Task: estimate the r2SCAN+rVV10 on rescaled r2SCAN geometries result for chlorine trapped by the silicon vacancy in cubic trimolybdenum silicide [Pm3̄n, no. 223] (Cl coordinated by 12 Mo) (remark: not checked against measurements).
Answer: binding energy of interstitial Cl to the vacancy (positive if they attract, without zero-point energy) 6.37 eV and binding energy of interstitial Cl to the vacancy (positive if they attract, with zero-point energy from r2SCAN) 6.41 eV

Task: estimate the RPBE on rescaled r2SCAN geometries result for Cl trapped at a vacancy of Mo in MoN [Pnma] (Cl next to 5 Mo and 6 N, host N displaced off the lattice sites) (remark: not checked against measurements; the small cell strains the interstitial, raising its energy).
Answer: binding energy of interstitial Cl to the vacancy (positive if they attract, without zero-point energy) 1.91 eV and binding energy of interstitial Cl to the vacancy (positive if they attract, with zero-point energy from r2SCAN) 1.92 eV

Task: estimate the PBEsol on rescaled r2SCAN geometries result for chlorine trapped by the carbon vacancy in cubic titanium(IV) carbide [Fm3̄m, no. 225] (Cl adjacent to 6 Ti and 12 C) (remark: not checked against measurements; the lowest interstitial has a host atom off its site, which may take a high barrier to reach).
Answer: binding energy of interstitial Cl to the vacancy (positive if they attract, without zero-point energy) 3.66 eV and binding energy of interstitial Cl to the vacancy (positive if they attract, with zero-point energy from r2SCAN) 3.66 eV

Task: estimate the r2SCAN+rVV10 on rescaled r2SCAN geometries result for chlorine trapped by the silicon vacancy in tetragonal tungsten silicide [I4/mmm, no. 139] (Cl adjacent to 5 W and 5 Si) (remark: not checked against measurements).
Answer: binding energy of interstitial Cl to the vacancy (positive if they attract, without zero-point energy) 6.81 eV and binding energy of interstitial Cl to the vacancy (positive if they attract, with zero-point energy from r2SCAN) 6.84 eV

Q: What does PBEsol on rescaled r2SCAN geometries give for chlorine trapped by the carbon vacancy in orthorhombic molybdenum hemicarbide [Pbcn, no. 60] (Cl coordinated by 6 Mo) (remark: not checked against measurements; the lowest interstitial has a host atom off its site, which may take a high barrier to reach; in the undisturbed crystal it would dissolve less, bind to vacancies more strongly and perhaps move faster)?
A: The binding energy of interstitial Cl to the vacancy (positive if they attract, without zero-point energy) is 1.61 eV and the binding energy of interstitial Cl to the vacancy (positive if they attract, with zero-point energy from r2SCAN) is 1.61 eV.

Q: What does PBEsol on rescaled r2SCAN geometries give for chlorine trapped by the tantalum vacancy in hexagonal tantalum diboride [P6/mmm, no. 191] (Cl adjacent to 10 B and 2 Ta) (remark: not checked against measurements; the real crystal is probably full of vacancies, unlike this ideal one; the small cell strains the interstitial, raising its energy)?
A: The binding energy of interstitial Cl to the vacancy (positive if they attract, without zero-point energy) is 4.92 eV and the binding energy of interstitial Cl to the vacancy (positive if they attract, with zero-point energy from r2SCAN) is 4.96 eV.